First-principles data

Task: estimate the ωB97M-V//ωB97X-D3(BJ) result for the product complex of the gas-phase reaction CoCp2 + C6H5OH → Co(OC6H5)Cp + CpH (doublet; second reactant: a molecular model of a phenolic hydroxyl; surface modeled: an oxidised carbon mask, or a resist) (remark: not checked against measurements).
Answer: enthalpy relative to the separated reactants at 298 K 30.2 kJ mol⁻¹

Task: estimate the HSE06 result for interstitial H near the SiO₂/Si₀.₇₅Ge₀.₂₅(110) interface, with Si₀.₇₅Ge₀.₂₅ strained to match Si (0.2 Å into the Si0.75Ge0.25 from interface 1, bonded to 1 Si at charge +1, bonded to 1 Si at charge -1, Fermi level at the VBM of Si0.75Ge0.25, against H2 molecules) (remark: one site in one model; its rebonding leaves an atom further out short of a bond; not checked against measurements).
Answer: formation energy of the 0 charge state 1.51 eV

Task: estimate the LAK on r²SCAN geometries result for a Zn atom (bonded to 4 O; 2.40 Å from the defect) at interstitial H (charge +1; as a hydroxyl; nearest metals In at 2.4 Å, Zn at 2.4 Å, In at 2.7 Å, Zn at 2.7 Å and In at 2.7 Å) in amorphous In-Zn-O with In:Zn = 1:1 (remark: such values missed their lab check; a learned potential made the glass).
Answer: nuclear quadrupole coupling constant C_Q of ⁶⁷Zn 18.4 MHz

Task: estimate the r2SCAN result for Si on C's site next to interstitial N in 4H-SiC [P63mc] (4H polytype, charge +1, C1 symmetry, local vibrational mode: the 3rd highest of 5, in a phonon gap).
Answer: fractional contribution to the mode kinetic energy from a C neighbour 2.10 Å away from the Si of the defect 0.32, kinetic energy distribution (KED) fraction for the Si atom in the defect 0.16, proportion of the vibrational mode's kinetic energy localised on one silicon atom 2.10 Å from the defect's silicon 0.10, fractional contribution to the mode kinetic energy from a C neighbour 2.40 Å away from the Si of the defect 0.07 and proportion of the vibrational mode's kinetic energy localised on one silicon atom 2.18 Å from the defect's silicon 0.03

Task: estimate the HSE06 on r²SCAN geometries result for an O atom (bonded to 1 In and 3 Zn; 2.85 Å from the defect) at an O vacancy (charge +2; the missing O was bonded to 1 In and 2 Zn; nearest metals Zn at 2.2 Å, In at 2.2 Å, Zn at 2.2 Å, Zn at 2.5 Å and Zn at 2.8 Å) in amorphous In-Zn-O with In:Zn = 1:3 (remark: such values missed their lab check; a learned potential made the glass).
Answer: ¹⁷O quadrupole coupling C_Q (eQV_zz/h) -2.00 MHz

Q: What does PBEsol give for Nb randomly substituted for Ru in ruthenium (Ru) [P6₃/mmc] (N_defects/N_sites = 3.1/100)?
A: The density is 12.5 g cm⁻³ and the volume dilatation referred to a perfect lattice of as many sites (uncertain by no less than 0.5 percentage points) is 1.0 %.

Task: estimate the HSE06 result for the carbon–chlorine complex (C_S–Cl_S) in 2H-molybdenum disulfide [P6₃/mmc] (2H phase, experimental lattice constants, charge state 0, C_3v symmetry).
Answer: interatomic distance d_C–Mo from the defect C, averaged over 3 adjacent Mo atoms 2.015 Å

Task: estimate the RPBE//rev-vdW-DF2 result for the formation of Al(CH₃CH(CH₂)CH₃)2* and acac* from (acac)Al(CH₃CH(CH₂)CH₃)2* on RuAl(110) terminated by both Al and Ru atoms (acac: acetylacetonate) (remark: the barrier may be too low, as DFT didn't follow the whole path; DFT didn't follow the whole path).
Answer: ETS relative to the gas-phase reactant 1.53 eV

Q: What does r²SCAN+rVV10 give for the band of the umbrella of CH3 bonded to Al and Mo (one mode per cell) at the reacting site after the step AlHMe2 → AlMe2* + H* on bare Mo(110) surface (lateral cell size 1.1 nm²) (remark: not checked against measurements; the product may have lower forms)?
A: The infrared intensity I⊥ (per cell, field perpendicular to the surface plane) is 0.0 km/mol.

Q: What does r²SCAN+rVV10 give for a heterobilayer of HfSSe over ZrS₂, stacked AbC CaB, with atomic planes S, Hf, Se from the bottom up in the upper layer (stacking written from the bottom layer up, anion sites capitalized, lattice mismatch fully accommodated by strain) (remark: not checked against measurements)?
A: The E − E(AbC AbC) is 73.92 meV per unit cell, the van der Waals gap (distance between facing atomic planes) is 3.579 Å and the out-of-plane potential difference (top minus bottom, in vacuum) is -19.0 mV.

Task: estimate the PW6B95-D3(BJ)//ωB97X-D3(BJ) result for the W(CH₃)₄(NH₂)₂···NH₃ precursor complex on the gas-phase protolysis pathway to W(CH₃)₃(NH₂)₃ + CH₄ (spin singlet) (remark: not checked against measurements).
Answer: enthalpy relative to the separated reactants at 298 K -37.0 kJ mol⁻¹

Q: What does RPBE give for a platinum-vacancy complex (Pt_Ag–V_Ag) in silver (Ag) (lowest-energy state along the hop path) (remark: a rival form or path lies close; the same calculation in PBEsol missed its lab check)?
A: The lowest eigenvalue of the elastic dipole tensor (positive for lattice expansion) is -4.2 eV, the second-largest principal component of the elastic dipole tensor (positive if the defect expands the lattice) is -3.9 eV and the largest principal value of the elastic dipole tensor (positive for lattice expansion) is -3.9 eV.

Q: What does HSE06 give for a Ga atom (bonded to 3 N at 1.92 to 1.95 Å and 1 O at 1.97 Å; 4.0 Å from the defect's centre; 0.9 Å into the GaN from the interface at the Ga face (0001) of GaN) at an O vacancy (charge +2; 2.5 Å into the amorphous HfO2 from the interface at the Ga face (0001) of GaN) in a stack of HfO2 on GaN(0001) (remark: one small model of the interface)?
A: The q_IAO(Ga) in the ground state is 0.90 e.

Task: estimate the HSE06 result for the barium–hydrogen complex (Ba_Hf–Hᵢ) in baddeleyite-type hafnium oxide (lowest-energy configuration for each charge state) (remark: not checked against measurements).
Answer: lowest principal value of the elastic dipole tensor for q = -1, EF = E_VBM (positive = expansive) 19.8 eV, middle eigenvalue of the elastic dipole tensor, charge state -1, EF at the valence band maximum (positive for lattice expansion) 31.1 eV and largest eigenvalue of the defect force-dipole tensor at charge -1, with the Fermi level at the valence band edge (positive when the defect expands the lattice) 35.7 eV

Q: What does r²SCAN+rVV10 on rev-vdW-DF2 geometries give for an ordered monolayer of the amine C8H19N (R-NH2 → RNH2*, R = octyl) on bare Au(111) (5.49 molecules per nm², 2 per cell) (remark: this kind of calculation missed its lab check; such changes were mostly too negative; without the herringbone reconstruction; not every molecule is bonded to the surface)?
A: The work function change upon coating is -2.11 eV.

Task: estimate the r²SCAN on HSE06 geometries result for the nitrogen–vacancy complex (N_O–V_In) in IGZO (InGaZnO₄) [P2/m] (Ga and Zn ordered in rows, charge -1, spin 1/2, on the In site with 6 O at a mean 2.19 Å and the O site with 1 Ga and 3 In at a mean 2.15 Å, about C1 symmetry, nucleus: Ga with 4 O at 1.83 to 2.09 Å and 1 N at 2.00 Å, 2.0 Å from the atom with the most spin) (remark: this charge is never the stable one).
Answer: CQ(⁶⁹Ga) -21.3 MHz and Voronoi atomic spin population ρ -0.002 electrons